Computed values

transition-state theory on optB88-vdW//r2SCAN+rVV10 predicts that the reaction [C2H5O]* + Ru(tmm)(CO)3 → [C2H5O]Ru(tmm)(CO)2* + CO (Ru(tmm)(CO)3 = tricarbonyl(trimethylenemethane)ruthenium) at a full inhibitor layer of ethanol (bound by EtOH + OH* → C2H5O* + H2O; 4.1 per nm²) on a-TiO₂ with an OH site density of 4.1 sites/nm² (in-plane cell area 1.46 nm², pressure of the gas 10 Pa) (remark: not checked against measurements; an unconfirmed saddle; one patch of a glass that a learned potential made; with estimated vibrations) has a Arrhenius activation energy of the reaction from the adsorbed state (250 °C) of 1.58 eV, a log10 of the rate constant of the reaction from the adsorbed state in s⁻¹ (250 °C) of -2.4, a log10 of the reverse rate constant in s⁻¹ (250 °C) of 9.7 and a log10 of the reaction probability per collision (250 °C) of -12.9. LC-ωPBE-D3(BJ)/SMD//B3LYP-D4 predicts that the aqueous cleavage of the Si-O bond of Si(CH3)-O at a corner of the cage Si4O6, whose other corners bear H (a cluster model of a low-k organosilicate) by water (helped by H3PO4) (direct mechanism with no adduct intermediate, 3 additional explicit waters, etchant concentration 1 mol/L) (remark: this method missed its lab check; the change with temperature is unreliable) has a log10 of the Eyring rate per bond in s⁻¹ (80 °C, 1 mol/L of etchant) of 0.5 and a log10 of the Eyring rate per bond in s⁻¹ (160 °C, 1 mol/L of etchant) of 0.8. PBE0-D3(BJ)/SMD//B3LYP-D4 gives Si–Ge bond cleavage in SiH(GeH₃)₂-GeH₃ (a cluster model of SiGe) by HF₂⁻ in aqueous solution (microsolvated by 3 extra waters, 1 mol/L etchant, associative route) (remark: this method missed its lab check; rough, as its top isn't a saddle; ωB97M-V's barriers for Ge and SiGe are far above those from measured etch rates) a Gibbs energy barrier at 25 °C (largest rise from the reactants or any minimum reached first) of 104.1 kJ/mol and a log10 of the Eyring rate per bond in s⁻¹ (25 °C, 1 mol/L of etchant) of -5.4. transition-state theory on ωB97M-V//r2SCAN+rVV10 predicts that the reaction O-[C3H7Cl2Si]* + HfCp(NMe2)3 → O-Hf(C5H5)(NMe2)2* + [C3H7Cl2Si]NMe2* (HfCp(NMe2)3 = (cyclopentadienyl)tris(dimethylamido)hafnium) at a full inhibitor layer of trichloro(propyl)silane (bound by Si(nPr)Cl3 + H* → SiC3H7Cl2* + HCl; 2.5 per nm²), less one molecule per cell, on amorphous HfO2 with 6.7 OH per nm² (1.19 nm² cell, gas at 10 Pa) (remark: not checked against measurements; one patch of a glass that a learned potential made; with estimated vibrations) has a log10 of the rate constant of the reaction from the adsorbed state in s⁻¹ (250 °C) of -9.3. PBEsol ΔSCF on r2SCAN+rVV10 geometries gives a Si atom (in ClH2Si; bonded to 2 H and Cl, and to O of the surface) of reacted SiH2Cl2 (split into ClH2Si (on O) and Cl (on Ga)) on InGaZnO₄ (amorphous, 6.9 surface OH per nm²) (at a coverage of 0.86/nm²) (remark: its lab check passed, but had no case like this; one small patch, and a learned potential made the glass; the surface is metastable, as it has a lower form; other products may be lower) a core-level Si 2p3/2 binding energy (from the vacuum level of the adsorbate-free surface, calibrated to one measured line) of 106.62 eV. optB88-vdW//r2SCAN+rVV10 predicts that the reaction SiMe3Cl → SiC2H6* + CH3* + Cl* (SiMe3Cl = chlorotrimethylsilane) on clean ruthenium (0001) surface (surface cell area 1.01 nm²) (remark: not checked against measurements; other bonds change too) has a reaction energy (from the separated reactants to the adsorbed products, with the surface annealed) of -1.87 eV. r2SCAN+rVV10 predicts that initially bare Al(111), after adsorbing 4.8 H per nm² (0.83 nm² cell) (remark: a rebuilt layer, which a real surface needn't reach) has a mean Bader charge before the modification (surface Al bonded to 1 H of the added atoms) of 0.01 e, a mean Bader charge after the modification (surface Al bonded to 1 H of the added atoms) of 0.53 e, a mean length of the intact back bonds to Al before the modification (surface Al bonded to 1 H of the added atoms) of 2.834 Å and a mean length of the intact back bonds to Al after the modification (surface Al bonded to 1 H of the added atoms) of 2.856 Å. CCSD(T)//ωB97X-D3(BJ) predicts that the gas-phase dissociative ionization e⁻ + ScCl3(OH2) → ScCl2(OH2) + Cl⁺ + 2 e⁻ (remark: not checked against measurements) has a thermochemical threshold energy at 0 K of 18.28 eV. r2SCAN+rVV10 predicts that the reaction aniline → NHPh* + H* (dissociative adsorption) on bare Co(0001) (0.84 nm² cell) (remark: not checked against measurements) has an adsorption energy before reaction (negative if bound) of -2.08 eV, a reaction energy (from the separated reactants to the product) of -1.69 eV and a reaction energy (from the separated reactants to the product, at the best site found) of -2.29 eV. vdW-DF2 gives TiCl₄ on clean Mo(110) (coverage 0.89 per nm², reacted: split into TiCl2 (on Mo) and 2 × Cl (on Mo), 2 Ti-Cl bonds opened) (remark: the same calculation in r2SCAN+rVV10 missed its lab check; other products may be lower) a reactive adsorption energy from the gas (negative if exothermic) of -2.42 eV. transition-state theory on r2SCAN+rVV10 predicts that the reaction Mo(CO)6 → Mo(CO)6* (between the inhibitors) at a full inhibitor layer of isopropanol (bound by iPrOH → C3H7O* + ½ H2; 4.0 per nm²), less one molecule per cell, on clean tungsten (110) surface (in-plane cell area 1.48 nm², pressure of the gas 10 Pa) (remark: not checked against measurements; from a constrained structure, not a true saddle; the inhibitors move aside, over an unknown barrier; the top may be a constrained point on the way into the layer; with estimated vibrations) has a log10 of the prefactor of the reaction from the adsorbed state in s⁻¹ (250 °C) of 13.5 and a log10 of the rate constant of the reaction from the adsorbed state in s⁻¹ (250 °C) of 6.0. r2SCAN+rVV10 predicts that the band of the bend of SiH bonded to Ge and two Si (2 modes per cell) at the reacting site after the step SiH3CH3(g) → SiH2CH3* + H* (at the two atoms of one dimer (bare Si and bare Ge)) on bare silicon (001) surface with a 2×1 reconstruction (2.4 nm² surface cell) (remark: the product may have lower forms) has a harmonic wavenumber of the band's lowest mode of 606 cm-1 and a harmonic wavenumber of the band's highest mode of 623 cm-1. ωB97M-V//r2SCAN+rVV10 gives the reaction PH2C(CH3)3(g) → PHC(CH3)3* + H* (dissociative adsorption; PHC(CH3)3 goes to the Ga atom and H to the As atom) at a threefold atom at the trench's edge and the dimer atom that it bears (bare Ga and bare As) on clean GaAs(001)-β2(2×4) (2.55 nm² cell) (remark: not checked against measurements) an adsorption energy before reaction (negative if bound) of -1.39 eV and a reaction energy (from the separated reactants to the product) of -0.79 eV. r²SCAN predicts that a-In-Ga-Zn-O (In:Ga:Zn = 2:1:3) containing an H_i defect (independent structural model 5 with 162 atoms) (remark: a learned potential made the glass; not checked against measurements; the RPA puts such levels lower in energy; the trap may ionise in a larger cell) has a transition level below conduction band (+1/-1, between each charge's most stable site) of -0.99 eV. B3LYP-D4/C-PCM gives the second transition state in the aqueous oxidation of the Si-Sn bond of SiH3-SnH3 (a cluster model of SiGeSn) by HO2⁻ (3 further explicit waters, etchant at 1 mol/L, multistep oxidation; at this point: Sn-O forms, Si-Sn breaks, O-O breaks and H transfer) a Si-Sn distance (bond to the leaving group) of 2.717 Å and a magnitude of the imaginary frequency of 425 cm-1. r²SCAN gives an O atom (bonded to 1 In and 2 Ga; 3.20 Å from the defect) at an O vacancy holding two H (charge 0; as two H on metals; the missing O was bonded to 1 In and 2 Ga; nearest metals Ga at 1.9 Å, Ga at 2.0 Å, In at 2.2 Å, In at 3.2 Å and Ga at 3.2 Å) in amorphous In-Ga-O with In:Ga = 1:1 (remark: not checked against measurements; a learned potential made the glass; with the core hole its sign may differ) an initial-state O 1s binding-energy shift (relative to its element's mean in the defect-free film) of -0.63 eV and an initial-state O 1s binding-energy shift (relative to the same atom without the defect) of -0.02 eV. rev-vdW-DF2 predicts that cyclo[CH₂CH₂CH₂CH₂CH₂CH] adsorbate on the Si-terminated (112) facet of tetragonal WSi₂ (remark: this method missed its lab check) has a formation energy (against CH4(g) and H2(g)) of 3.07 eV. PBEsol + Boltzmann transport with a constant mean free path gives fluorite-type AuAl₂ (cell and coordinates from the r²SCAN meta-GGA) (remark: the same calculation in r2SCAN missed its lab check) an apparent carrier density from the size of the mean Hall coefficient at 295 K of 3.29 ×10²² cm⁻³ and a Hall mobility at 295 K per nm of mean free path of 1.88 cm²/(V s). r2SCAN+rVV10 gives HCl adsorbed on hydroxylated monoclinic ZrO2(-111), with 4.5 bridging OH per nm² (coverage 0.75 per nm², reacted: split into Cl (on Zr) and H (on O), 1 Cl-H bond opened) (remark: not checked against measurements) a reactive adsorption energy from the gas (negative if exothermic) of -1.82 eV. a collision-limit estimate on ωB97M-V//PBE0-D3(BJ) gives the gas-phase reaction AlCl2(NEt2) → AlCl(NEt2) + Cl (remark: not checked against measurements) a log10 of an upper bound on the high-pressure rate constant in s⁻¹ (200 °C) of -38.5, a log10 of an upper bound on the high-pressure rate constant in s⁻¹ (300 °C) of -28.7 and a log10 of an upper bound on the high-pressure rate constant in s⁻¹ (400 °C) of -21.9. rev-vdW-DF2//r2SCAN+rVV10 gives the reaction SiH4(g) → SiH3* + H* (dissociative adsorption) at two neighbouring atoms of a step's edge (bare Si and bare Si) on otherwise H-covered 4H-SiC(000-1) with bilayer steps (2.62 nm² cell) (remark: r2SCAN+rVV10 missed its lab check on barriers; a barrierless path may exist; a spin crossing wasn't calculated; a structure isn't fully relaxed; its electronic state is in doubt) an activation barrier (from the adsorbed state) of -0.07 eV, a transition-state energy (relative to the separated reactants) of -0.34 eV and an overall barrier (largest rise from any state to a later one) of 0.00 eV. r2SCAN with HSE06 band edges + a polaron self-interaction correction gives Hf on Nb's site in ferroelectric LiNbO3 (space group R3c) (remark: this method missed its lab check on levels) a zero phonon line (electron capture at charge 0) of 3.95 eV, a relaxation energy (electron capture at charge 0) of 1.31 eV, a mean phonon energy (electron capture at charge 0) of 55 meV, a lower bound on the Huang Rhys factor (electron capture at charge 0) of 23.9, a classical barrier to nonradiative capture (electron capture at charge 0) of 1.34 eV and an emission width at 300 K (electron capture at charge 0) of 0.71 eV. r2SCAN+rVV10 gives SOCl₂ on am-SiO₂ with a surface OH concentration of 4.1×10¹⁴ cm⁻² (intact molecule, surface coverage 0.69 nm^-2) (remark: one small patch, and a learned potential made the glass; the surface is metastable, as it has a lower form) a net Bader charge on the adsorbate of 0.01 e and a vacuum level shift on adsorption of 0.18 eV. ωB97M-V/SMD//B3LYP-D4 gives HF-mediated Ga–O bond scission in the Ga₂O₃ model cluster GaF₂(H₂O)-OGa(OH)₂(H₂O) in water (with 3 extra explicit water molecules and 1 M etchant, route where the new group first attaches to the metal) (remark: this method missed its lab check; the metal has fewer neighbors than in many solids, so may react far more easily than its film; the metal may hold too few waters; ωB97M-V's barriers on metals are below measured ones; forms with a further bridge, which can be much lower, were left out) a Gibbs energy barrier at 25 °C (largest rise from the reactants or any minimum reached first) of 20.7 kJ/mol and a log10 of the Eyring rate per bond in s⁻¹ (25 °C, 1 mol/L of etchant) of 9.2.